{"compound": "Ru(CH3)Cl(CO)3 adsorbed on the Al-terminated RuAl(100) surface", "method": "optB88-vdW//rev-vdW-DF2", "remark": "the same calculation in rev-vdW-DF2 missed its lab check; some starts fell apart, so it may be short-lived", "formation energy (reference states: Ru(s), CH4(g), H2O(g), HCl(g), H2(g)) [eV]": 3.25}
{"compound": "W (110) surface, no adsorbates", "system": "etch step O2(g) → 2 O (each on 3 W) (O2 breaking its O-O bond), surface area of 1.13 nm² per cell", "method": "RPBE//r²SCAN+rVV10", "remark": "not checked against measurements", "adsorption energy E_ads prior to reaction, with negative values for exothermic adsorption [eV]": -1.14, "E(product) − E(separated reactants) [eV]": -7.54}
{"compound": "the reaction AlCpCl* → AlCl* + (Cp)* on Al/Rh-terminated RhAl(110)", "method": "r²SCAN+rVV10//rev-vdW-DF2", "remark": "this method puts whole depositions too far uphill", "energy of reaction with all species adsorbed separately [eV]": 0.16}
{"compound": "alpha-cristobalite SiO2 (101) surface carrying 4.9 × 10¹⁴ single silanols/cm²", "system": "band of the Si-O stretch of OH bonded to Hf and Si (mixed with the motion of the slab's own bonds; one mode per cell) at the reacting site before the step Hf-O-H* + ZrCl4 → Hf-O-ZrCl3* + HCl (earlier: HfCl4 binds at O-H and loses Cl as HCl, then H2O replaces the grafted group's Cl with OH, releasing HCl (three times)), in-plane cell area of 1.6 nm²", "method": "r²SCAN+rVV10", "remark": "such values missed their lab check in r2SCAN+rVV10", "harmonic vibrational frequency [1/cm]": 857}
{"compound": "cluster of 2 Al atoms on freestanding single-layer MoS2 with one S vacancy per 16 top-layer S sites", "system": "lowest-energy geometry found, no chemical reaction with the support", "method": "HSE06+D3(BJ)//r²SCAN+rVV10", "remark": "the same calculation in r2SCAN+rVV10 missed its lab check; each separated part has a vacancy of its own; the flat form isn't level", "per-atom dissociation energy of the supported cluster into isolated adatoms [eV]": 0.03, "ΔE for detaching one adatom to infinite separation on the surface [eV]": 0.06}
{"compound": "the reaction Cu(CH3N(CH3)CH2C(CH3)O)* → Cu* + CH3N(CH3)CH2C(CH3)O* on Cu(111)", "method": "harmonic transition-state theory on rev-vdW-DF2", "remark": "this method missed its lab check on barriers; DFT didn't follow the whole path", "log10 of the forward rate coefficient in s⁻¹ at 200 °C": 5.4, "log10 of the forward rate coefficient in s⁻¹ at 300 °C": 6.7, "log10 of the forward rate coefficient in s⁻¹ at 400 °C": 7.7, "log10 of the backward rate constant in site⁻¹ s⁻¹ at 300 °C and unit coverages": 12.2}
{"compound": "Nb-O bond breaking by H2O2(aq), without O-O scission, in Nb2O5 modeled as a NbO(OH)2-ONbO(OH)2 cluster", "system": "microsolvated by 3 extra waters, 1 mol/L etchant, metal binds the entering ligand first", "method": "r²SCAN-D4/SMD//B3LYP-D4", "remark": "this method missed its lab check; in ωB97M-V/SMD it lies below a neighboring minimum, so is no barrier from that side; includes the metal's uptake of water; the metal may hold too few waters; forms with a further bridge, which can be much lower, were left out", "Gibbs free energy of the first transition state (Nb-O bond formation) relative to the separated reactants at 25 °C [kJ/mol]": -4.9, "free energy of the third transition state (Nb–O bond forming, hydrogen transfer) with respect to the isolated reactants at 25 °C [kJ/mol]": -32.3}
{"compound": "reaction TiCpCl3* + H* → TiCl3* + CpH* on Si-terminated TiSi(210) (axes b < c < a)", "method": "harmonic transition-state theory on r²SCAN+rVV10//rev-vdW-DF2", "remark": "the same calculation in rev-vdW-DF2 missed its lab check on barriers; the saddle is only one stage's, and another may be higher; a lower path, on which other bonds change too, may exist; a much lower path may exist; DFT didn't follow the whole path", "log10 k_fwd (s⁻¹ per site, unit coverages) at 200 °C": -1.9, "log10 k_fwd (s⁻¹ per site, unit coverages) at 300 °C": 0.8, "log10 k_fwd (s⁻¹ per site, unit coverages) at 400 °C": 2.6, "log10 of the backward rate constant in site⁻¹ s⁻¹ at 300 °C and unit coverages": 4.9}
{"compound": "the reaction CCO* → CO* + C* on Co(0001)", "method": "rev-vdW-DF2", "remark": "this method missed its lab check", "activation energy from the adsorbed reactant [eV]": 0.66}
{"compound": "amorphous HfO2 with 6.7 OH per nm²", "system": "trimethoxy(phenyl)silane adsorbed, 1.19 nm² cell, gas at 10 Pa", "method": "transition-state theory on HSE06-D3(BJ)//r²SCAN+rVV10", "remark": "not checked against measurements; includes a surface proton's move; one patch of a glass that a learned potential made", "log10(equilibrium coverage) of the molecularly adsorbed species at 250 °C, as a fraction of sites and with reactions neglected": -0.5}
{"compound": "the gas-phase reaction GaBr3 + NH3 → GaBr2(NH2) + HBr", "method": "ωB97M(2)//ωB97M-V", "remark": "not checked against measurements; the saddle lies below the separated products; the barrier from the reactants' complex may be much higher", "enthalpy of activation at 298 K (one step, relative to separated reactants) [kJ/mol]": 52.3}
{"compound": "amorphous InGaZnO4 of low density (5.24 g/cm³)", "system": "O atom (bonded to 2 In and 1 Ga; 2.99 Å from the defect) at interstitial H (charge -1; as a hydroxyl; nearest metals Ga at 2.3 Å, Zn at 2.6 Å, Ga at 2.7 Å, Ga at 3.0 Å and In at 3.6 Å)", "method": "HSE06 on r²SCAN geometries", "remark": "such values missed their lab check; a learned potential made the glass; metals trap two of the electrons, and in HSE06 such forms are almost never as stable as charge +1", "¹⁷O quadrupolar coupling constant C_Q [MHz]": 4.57}
{"compound": "Si DB (three Si back bonds) with the DB atom replaced by N near the HfO2/Si(001) interface", "system": "0.6 Å beneath the top (001) surface of Si in contact with HfO2, interface 1", "method": "r2SCAN meta-GGA", "remark": "one site in one model; shallow levels aren't counted", "q for all EF within the Si band gap [e]": 0.00}
{"compound": "Ti(NH2)F4* dissociation to Ti(NH2)F3* + F* on the TiN(100) surface exposing both N and Ti", "method": "r²SCAN+rVV10//rev-vdW-DF2", "remark": "this method puts whole depositions too far uphill", "energy of reaction with all species adsorbed separately [eV]": -0.06}
{"compound": "the aqueous cleavage of the Si-N bond of Si(NH2)-NH at a corner of the cage Si4(NH)6, whose other corners bear H (a cluster model of silicon nitride) by F⁻", "system": "3 further explicit waters, etchant at 1 mol/L, associative path", "method": "ωB97M-V/SMD//B3LYP-D4", "remark": "this method missed its lab check; ωB97M-V's Si-N barriers are far below those from measured etch rates", "in vacuo electronic energy contribution to the free energy of activation at 25 °C [kJ/mol]": -74.3, "continuum solvation component of the Gibbs free energy barrier at 25 °C [kJ/mol]": 49.6, "zero-point component ΔE_ZPE of the Gibbs activation energy at 25 °C [kJ/mol]": 16.9, "finite-temperature enthalpy correction to the Gibbs free energy barrier (without ZPVE) at 25 °C [kJ/mol]": -5.5, "entropy correction (-TΔS) to the Gibbs activation energy at 25 °C [kJ/mol]": 68.7}
{"compound": "dissociation of adsorbed MoOCl2 into MoOCl* and Cl* on Si-terminated Mo5Si3(110)", "method": "r²SCAN+rVV10//rev-vdW-DF2", "remark": "the same calculation in rev-vdW-DF2 missed its lab check; the barrier may be too low, as DFT didn't follow the whole path; the saddle is mainly another motion than the bond's breaking", "activation energy from the adsorbed reactant [eV]": 0.92}
{"compound": "zinc-blende CdS", "system": "nitrogen in an interstitial position, at the chemical-potential limit giving the lowest formation energy, Δμ(N) = -1.03 eV (elemental reference)", "method": "r²SCAN with HSE06 band edges", "remark": "a lower state may be missing; not checked against measurements", "defect formation energy at the valence band maximum (q = +2) [eV]": 3.37, "defect formation energy at the valence band maximum (q = +1) [eV]": 3.20, "defect formation energy at the valence band maximum (q = 0) [eV]": 4.65, "defect formation energy at the valence band maximum (q = -1) [eV]": 7.18, "formation energy with the Fermi level at midgap [eV]": 4.26}
{"compound": "amorphous phase of In-Ga-Zn-O with 1:2:1 cation stoichiometry", "system": "O atom (bonded to 2 In and 2 Zn at 1.99 to 2.23 Å), pristine, quenched model 3", "method": "r²SCAN with semicore states", "remark": "such values missed their lab check; a learned potential made the glass", "¹⁷O quadrupolar coupling constant C_Q [MHz]": -2.45}
{"compound": "isolated neutral Au–Hg atom pair", "system": "lowest potential curve found, separated-atom asymptote set to zero", "method": "scalar-relativistic PBE0", "remark": "not checked against measurements", "interatomic potential energy U(r) at r = 1.6 Å [eV]": 29.22, "interatomic potential energy U(r) at r = 1.8 Å [eV]": 11.52, "interatomic potential energy U(r) at r = 2 Å [eV]": 3.948, "interatomic potential energy U(r) at r = 2.2 Å [eV]": 0.871, "interatomic potential energy U(r) at r = 2.4 Å [eV]": -0.245, "interatomic potential energy U(r) at r = 2.6 Å [eV]": -0.542}
{"compound": "homogeneous gas reaction TaBr5 + SiH2 → Ta(SiH2Br)Br4 (bond insertion)", "method": "ωB97M-V//ωB97X-D3(BJ)", "remark": "this method missed its lab check on transition metals' reaction enthalpies; the bond is only partly broken in the product", "enthalpy of reaction at 298 K [kJ/mol]": -212.3, "ΔG of reaction at 100 °C and 1 bar [kJ/mol]": -153.2, "ΔG of reaction at 200 °C and 1 bar [kJ/mol]": -137.0, "ΔG of reaction at 300 °C and 1 bar [kJ/mol]": -120.9, "ΔG of reaction at 400 °C and 1 bar [kJ/mol]": -104.9}
{"compound": "Zn_Ni defect 0.1 Å beneath the Ni/Si-terminated (010) surface of NiSi", "system": "zinc atom shifts off its nominal site on relaxing, crystal axes b < a < c", "method": "BEEF-vdW on rescaled rev-vdW-DF2 geometries", "remark": "the same calculation in rev-vdW-DF2 missed its lab check on pure metals", "energy to replace one nickel atom with zinc, using solid zinc and ferromagnetic solid nickel as reservoirs [eV]": 0.52, "solute segregation energy (zero at the corresponding site 5.0 Å deep, negative where this site is more stable) [eV]": -1.55}
{"compound": "hydroxylated (-111) surface of monoclinic ZrO2, with 4.5 bridging OH groups per nm²", "system": "reaction EtOH → OEt* + H* (by O-H scission; EtOH = ethanol), 1.33 nm² slab cell, gas phase at 10 Pa", "method": "transition-state theory on optB88-vdW//r²SCAN+rVV10", "remark": "r2SCAN+rVV10 missed its lab check on sticking probabilities; a lower path may exist; includes a rearrangement of the surface; with estimated vibrations", "log10 of the first-order rate constant for reaction of the adsorbed species, in s⁻¹, at 250 °C": 8.6}
{"compound": "AlN (wurtzite), Sr content 12.5% and Ti content 12.5% of cation sites", "system": "unstressed, disorder represented by a single Al36Sr6Ti6N48 quasirandom cell", "method": "DFT (PBEsol)", "remark": "not checked against measurements", "a-axis lattice parameter [Å]": 3.243, "c-axis lattice parameter [Å]": 5.118}
{"compound": "Ba atom dissolved interstitially in amorphous Si3N4", "system": "averaged over cells with only the lowest-energy site of each counted", "method": "r²SCAN+rVV10 on r²SCAN geometries", "remark": "not checked against measurements; a learned potential made the glass; the guest binds to a flaw of the glass in some cells; a charge between them is left out, as it didn't stay on the guest", "E(2+/0) - E_VBM [eV]": 1.13}
{"compound": "amorphous Al2O3 with 7.2 OH per nm²", "system": "reaction O-H* + Hf(OiPr)4 → O-Hf(OiPr)3* + iPrOH (Hf(OiPr)4 = tetraisopropoxohafnium), 2.22 nm² cell", "method": "optB88-vdW//r²SCAN+rVV10", "remark": "not checked against measurements; one patch of a glass that a learned potential made; the slab has a lower form", "reaction energy from the separated reactants to the adsorbed products [eV]": -2.94, "ΔE_rxn (separated reactants → separated products) [eV]": -2.10, "by-product desorption energy [eV]": 0.84}
{"compound": "CuAl", "space_group": "C2/m, No. 12", "system": "Al randomly substituted for Cu, c = 6.0/100 per lattice site, or 12% relative to Cu sites only, static ions, directional average", "method": "PBEsol + Kubo-Greenwood", "remark": "not checked against measurements; the extrapolation to zero broadening is over 20% unsure", "residual resistivity ρ0 [μΩ·cm]": 17.1, "residual resistivity per unit defect concentration [μΩ cm per % of sites]": 2.9}
{"compound": "amorphous In-Ga-Zn oxide (In:Ga:Zn = 2:1:2)", "system": "O atom (bonded to 2 In and 1 Ga at 1.84 to 2.20 Å), defect-free, quenched sample 3", "method": "LAK on r²SCAN geometries", "remark": "such values missed their lab check; a learned potential made the glass", "¹⁷O quadrupolar coupling constant C_Q [MHz]": 5.36}
{"compound": "IrSi growth on Si-terminated IrSi(011) (unit cell with b < a < c) by thermal ALD with IrH(PF3)4, SiH4 and H2 dosed in that order", "system": "doses: 10 Pa for 2 s then 100 Pa for 10 s then 100 Pa for 10 s, with 5 s purges", "method": "a mean-field microkinetic model on rev-vdW-DF2 (worse than guessing on published processes)", "remark": "this model missed its lab check; growth from the precursor alone may be false; some by-products' volatility is assumed; saturation is unsure, as dense layers rebuild the surface; no growth of IrSi, with solid SiP favoured; that may be false, as this functional puts deposition too far uphill", "net growth per cycle (GPC) of Ir at 200 °C [atoms/nm²]": 0.00, "net growth per cycle (GPC) of Si at 200 °C [atoms/nm²]": 0.00, "net growth per cycle (GPC) of Ir at 400 °C [atoms/nm²]": 0.0089, "net growth per cycle (GPC) of Si at 400 °C [atoms/nm²]": 0.015}
{"compound": "ZrO2:Ce (Pca2₁, Ce on 18.8% of cation sites)", "system": "no applied stress, one quasirandom Zr26Ce6O64 supercell, single-domain homogeneous reversal by way of the T phase (P4_2/nmc)", "method": "DFT (PBEsol)", "remark": "not checked against measurements", "ferroelectric switching energy barrier [meV per formula unit]": 8.0, "relative energy of the reversed state (initial state = 0, dopants not redistributed) [meV per formula unit]": 1.0, "switched charge density along c divided by two (Ps) [μC/cm2]": 42.0}
{"compound": "conversion of adsorbed Mo(NH)I4 to adsorbed Mo(HI)NI3 on Mo/N-terminated β-Mo2N(001)", "method": "RPBE//rev-vdW-DF2", "remark": "this method puts whole depositions too far uphill; a pose with a barely broken bond is lower; close to its periodic image, so may depend on the cell's size; a bond is so stretched that an adsorbate may be little more than its pieces", "energy of reaction with all species adsorbed separately [eV]": 1.66}
{"compound": "(111) surface of iridium with 25% of its fcc hollows occupied by oxygen in a 2×2 superstructure", "system": "surface O atom (bonded to 3 Ir, and to Ga of the adsorbate; level with the adsorbate-free surface's top heavy atom) beside intact adsorbed GaEt3, surface coverage 0.98 nm⁻²", "method": "r²SCAN ΔSCF on r²SCAN+rVV10 geometries", "remark": "its lab check passed, but had no case like this; at best metastable, as a reacted form is lower", "O 1s core-level binding energy relative to EF (calibrated against one experimental peak) [eV]": 530.50}
{"compound": "gaseous Ti(NMe2)(OH)⁻", "system": "doublet, anion of: (dimethylamido)(hydroxo)titanium", "method": "ωB97M-V//ωB97X-D3(BJ)", "electronic energy of the S = 3/2 state relative to the S = 1/2 state [eV]": 0.46}